MnAu$_{6}$Ag$_{2}$ (C2/m) was studied in HSE06, where its density of states N(E) averaged over approximately E$_{F}$ ± 0.2 eV equals 0.234 states/eV per atom, its spin polarization near the Fermi level equals 6.33 % and its maximum atom-resolved spin moment equals 4.573 μB.
Within r2SCANh+SOC, CaSn$_{2}$S$_{3}$ (P-3m1) (under an applied pressure of 1.5 GPa) is found to have a computed E$_{g}$ (direct) of 0.922 eV and a median of the optical transition energies of 4.011 eV.
Within GGA-PBEsol, Hf$_{2}$VNiSi$_{4}$ (Pmm2) is found to have a V/N of 14.5 A^3/atom.
Mg2C3 (C2/m) was studied in GGA-PBEsol, where its formation energy from the elements equals 0.20 eV atom⁻¹. Experimentally, Mg2C3 (Pnnm) has a formation enthalpy of 79.5 kJ/mol, or 0.165 eV/atom (298 K).